First-principles data

crystal, case, theory, remark, result
"In-Ga-Zn oxide (amorphous, 2:1:3 metal atomic ratio)", "O atom (bonded to 2 In, 1 Ga and 1 Zn; 3.35 Å from the defect) at an O vacancy holding one H (charge -1; as H on metal; the missing O was bonded to 2 In and 2 Zn; nearest metals Zn at 1.7 Å, In at 1.8 Å, Zn at 2.0 Å, In at 2.4 Å and In at 3.5 Å)", LAK on r²SCAN geometries, "such values missed their lab check; a learned potential made the glass; it may ionize in a larger cell; metals trap two of the electrons, and in HSE06 such forms are almost never as stable as charge +1", ¹⁷O quadrupole coupling C_Q (eQV_zz/h) 3.10 MHz
amorphous gallium-zinc oxide (1:1 Ga:Zn), "O atom (of a hydroxyl; neighbours Ga at 1.91 Å (which has 4 O), Zn at 2.03 Å (4 O), Zn at 2.12 Å (4 O); H at 1.027 Å; 1.03 Å from the defect) at interstitial H (charge -1; as a hydroxyl; nearest metals Zn at 2.5 Å, Ga at 2.5 Å, Zn at 2.5 Å, Ga at 2.6 Å and Ga at 3.0 Å)", LAK on r²SCAN geometries, such values missed their lab check; a learned potential made the glass; metals trap two of the electrons; includes a lasting rearrangement of the glass, ¹⁷O quadrupole coupling C_Q (eQV_zz/h) -4.10 MHz; quadrupolar asymmetry 0.32
amorphous In-Ga-Zn oxide (In:Ga:Zn = 2:3:1), "O atom (bonded to 3 In and 1 Zn; 3.14 Å from the defect) at an O vacancy (charge +2; the missing O was bonded to 2 In and 2 Ga; nearest metals Ga at 2.4 Å, In at 2.5 Å, Ga at 2.6 Å, In at 2.9 Å and In at 3.6 Å)", r²SCAN, such values missed their lab check; a learned potential made the glass, ¹⁷O quadrupole coupling C_Q (eQV_zz/h) -2.80 MHz; quadrupolar asymmetry 0.33
amorphous gallium-zinc oxide (2:1 Ga:Zn), "O atom (bonded to 2 Ga and 1 Zn at 1.83 to 2.09 Å), defect-free, quenched sample 8", HSE06 on r²SCAN geometries, such values missed their lab check; a learned potential made the glass, ¹⁷O quadrupole coupling C_Q (eQV_zz/h) -4.77 MHz